First-principles data

At the r2SCAN+rVV10 level, non-crystalline Hf₀.₅₁La₀.₂₉Sc₀.₂O₁.₂₉₈N₀.₃₀₅ (remark: a learned potential made the glass) shows an ion-clamped dielectric constant of 4.91 and a total static dielectric constant of 23.9.
At the r2SCAN+rVV10 level, non-crystalline (ZrO₂)₀.₉₅(SrO)₀.₀₅ (remark: a learned potential made the glass) shows an ion-clamped dielectric constant of 4.76 and a total static dielectric constant of 24.1.
At the r2SCAN+rVV10 level, non-crystalline (Ta₂O₅)₀.₅(Y₂O₃)₀.₅ (remark: a learned potential made the glass) shows an ion-clamped dielectric constant of 4.13 and a total static dielectric constant of 21.5.
At the r2SCAN+rVV10 level, non-crystalline Ge₃₈As₂₉Se₃₃ (at.%) (remark: a learned potential made the glass) shows an ion-clamped dielectric constant of 13.1 and a total static dielectric constant of 18.3.
According to r2SCAN+rVV10, non-crystalline ZnO–In₂O₃ (69.3 mol% ZnO, 30.7 mol% In₂O₃) (remark: a learned potential made the glass) has an ion-clamped dielectric constant of 4.54 and a total static dielectric constant of 14.4.
At the r2SCAN+rVV10 level, non-crystalline (Al₂O₃)₀.₃₄₄(Y₂O₃)₀.₁₈₃(SiO₂)₀.₂₉(HfO₂)₀.₁₈₃ (remark: a learned potential made the glass) shows an ion-clamped dielectric constant of 3.17 and a total static dielectric constant of 11.1.
At the r2SCAN+rVV10 level, non-crystalline (SiO₂)₀.₇₂₆(Y₂O₃)₀.₁₇₂(Al₂O₃)₀.₁₀₂ (remark: a learned potential made the glass) shows an ion-clamped dielectric constant of 2.73 and a total static dielectric constant of 7.65.
According to r2SCAN+rVV10, amorphous Zr86Bi9Ti5 oxide (remark: a learned potential made the glass) has an ion-clamped dielectric constant of 4.83 and a total static dielectric constant of 28.3.
At the r2SCAN+rVV10 level, non-crystalline (SiO₂)₀.₅(BaO)₀.₃₃(TiO₂)₀.₁₇ (remark: a learned potential made the glass) shows an ion-clamped dielectric constant of 2.98 and a total static dielectric constant of 11.1.
According to r2SCAN+rVV10, amorphous Al75Si16Y9 oxynitride with 39% N (remark: a learned potential made the glass) has an ion-clamped dielectric constant of 3.46 and a total static dielectric constant of 10.2.
According to r2SCAN+rVV10, amorphous Ga51Si29W20 oxide (remark: a learned potential made the glass) has an ion-clamped dielectric constant of 2.87 and a total static dielectric constant of 7.35.
At the r2SCAN+rVV10 level, non-crystalline (HfO₂)₀.₅₇(TiO₂)₀.₂₃(MgO)₀.₂ (remark: a learned potential made the glass) shows an ion-clamped dielectric constant of 4.31 and a total static dielectric constant of 18.5.
At the r2SCAN+rVV10 level, amorphous Hf39Zr27La26Al8 oxynitride with 42% N (remark: a learned potential made the glass) shows an ion-clamped dielectric constant of 5.46 and a total static dielectric constant of 25.8.
According to r2SCAN+rVV10, non-crystalline Si₄₆H₃₅N₁₉ (1.956 g/cc) (remark: a learned potential made the glass) has an ion-clamped dielectric constant of 6.25 and a total static dielectric constant of 8.28.
At the r2SCAN+rVV10 level, amorphous Y63Sc21Zr9Hf7 oxynitride with 25% N (remark: a learned potential made the glass) shows an ion-clamped dielectric constant of 4.76 and a total static dielectric constant of 21.1.
According to r2SCAN+rVV10, amorphous La75Mg25 oxide (remark: a learned potential made the glass) has an ion-clamped dielectric constant of 4.07 and a total static dielectric constant of 25.3.
At the r2SCAN+rVV10 level, amorphous Al56Zr39Ta5 oxide (remark: a learned potential made the glass) shows an ion-clamped dielectric constant of 3.75 and a total static dielectric constant of 15.1.
At the r2SCAN+rVV10 level, non-crystalline (SiO₂)₀.₆₅₈(Al₂O₃)₀.₂₁₅(P₂O₅)₀.₁₂₈ (remark: a learned potential made the glass) shows an ion-clamped dielectric constant of 2.23 and a total static dielectric constant of 4.47.
According to r2SCAN+rVV10, non-crystalline Sb₄₆S₅₄ (at.%) (remark: a learned potential made the glass) has an ion-clamped dielectric constant of 9.41 and a total static dielectric constant of 21.2.
At the r2SCAN+rVV10 level, non-crystalline (In₂O₃)₀.₄₀₇(Al₂O₃)₀.₂₂(SnO₂)₀.₃₇₄ (remark: a learned potential made the glass) shows an ion-clamped dielectric constant of 3.97 and a total static dielectric constant of 15.0.
According to r2SCAN+rVV10, non-crystalline (ZrO₂)₀.₈₉₅(Y₂O₃)₀.₁₀₅ (remark: a learned potential made the glass) has an ion-clamped dielectric constant of 4.53 and a total static dielectric constant of 23.4.
According to r2SCAN+rVV10, non-crystalline Si₀.₇₅Al₀.₂₅O₀.₈₀₅N₀.₇₁₄ (remark: a learned potential made the glass) has an ion-clamped dielectric constant of 3.18 and a total static dielectric constant of 7.10.
At the r2SCAN+rVV10 level, non-crystalline Ge₂₂Sb₂₂Te₃₂Se₂₄ (at.%) (remark: a learned potential made the glass) shows an ion-clamped dielectric constant of 14.7 and a total static dielectric constant of 31.8.
At the r2SCAN+rVV10 level, amorphous Zr79Ba21 oxide (remark: a learned potential made the glass) shows an ion-clamped dielectric constant of 4.22 and a total static dielectric constant of 20.3.
According to r2SCAN+rVV10, non-crystalline (HfO₂)₀.₆₆₇(Ta₂O₅)₀.₀₉₃(ZrO₂)₀.₁₈₆(PbO)₀.₀₅₅ (remark: a learned potential made the glass) has an ion-clamped dielectric constant of 4.46 and a total static dielectric constant of 21.9.
According to r2SCAN+rVV10, non-crystalline Si₅₄N₄₆ (2.725 g/cc) (remark: a learned potential made the glass) has an ion-clamped dielectric constant of 6.89 and a total static dielectric constant of 11.0.
According to r2SCAN+rVV10, amorphous As33Se43S24 (remark: a learned potential made the glass) has an ion-clamped dielectric constant of 7.28 and a total static dielectric constant of 11.2.
At the r2SCAN+rVV10 level, amorphous Ga26Ge12Se62 (remark: a learned potential made the glass) shows an ion-clamped dielectric constant of 6.52 and a total static dielectric constant of 10.6.
At the r2SCAN+rVV10 level, amorphous B45Zn22Al17Ca16 oxide (remark: a learned potential made the glass) shows an ion-clamped dielectric constant of 2.72 and a total static dielectric constant of 7.84.
At the r2SCAN+rVV10 level, non-crystalline (Al₂O₃)₀.₂₀₅(GeO₂)₀.₃₇₃(SiO₂)₀.₃₆₁(SrO)₀.₀₆ (remark: a learned potential made the glass) shows an ion-clamped dielectric constant of 2.55 and a total static dielectric constant of 6.04.
At the r2SCAN+rVV10 level, non-crystalline (HfO₂)₀.₅₁₃(SiO₂)₀.₄₆₂(Ta₂O₅)₀.₀₂₆ (remark: a learned potential made the glass) shows an ion-clamped dielectric constant of 3.23 and a total static dielectric constant of 10.5.
According to r2SCAN+rVV10, non-crystalline (Al₂O₃)₀.₄₂₃(TiO₂)₀.₄₆₂(Y₂O₃)₀.₁₁₅ (remark: a learned potential made the glass) has an ion-clamped dielectric constant of 3.76 and a total static dielectric constant of 15.0.